Computed values

calcium zinc oxide CaZn5O6 in P-4m2 by PBE => enthalpy of formation -1.64 eV per atom
NaCl-type zinc telluride, at the lattice parameters of MnTe by SCAN => electronic density of states near the Fermi level (within about 0.2 eV) 0.487 states/eV per atom, ⟨v_F⟩ 5.968 10⁵ m/s
GaS (gallium(II) sulfide) in P63mc by PBE+D3(BJ) => theoretical density 3.928 g/cm3, mean nearest-neighbour (NN) spacing 2.341 Å, lattice parameter along the a axis 3.592 Å, cell parameter along the c axis 30.81 Å, average S-site bond length (3 nearest neighbors) 2.341 Å; vs expt.: GaS (P63/mmc): density = 3.86 g/cm³ (298 K)
cesium lithium copper sulfide CsLi2CuS2 in P-6m2 by r2SCAN => electronic density of states near the Fermi level (within about 0.2 eV) 0.125 states/eV per atom
half-Heusler ScPtSb by PBE => elastic stiffness c44 61.68 GPa, Poisson's ratio (Hill) 0.295, speed of sound (longitudinal, polycrystalline) 4.461 km/s, transverse sound velocity v_t of the polycrystalline aggregate 2.406 km/s, Debye temperature from elastic constants 286.7 K
Ga4P2AsSb in R3m by GFN1-xTB (tight binding) => bulk modulus B 62 GPa
Mo3WTe8 in Imm2 by rev-vdW-DF2 => lattice parameter along the a axis 3.535 Å, b 28.14 Å, cell parameter along the c axis 6.123 Å, theoretical density 8.139 g/cm3, mean nearest-neighbour (NN) spacing 2.732 Å
LiS2O2Cl in Imm2 by PBE+D3(BJ) => ε_∞ (isotropic average) 3.224, zero-frequency electronic refractive index (directional average) 1.796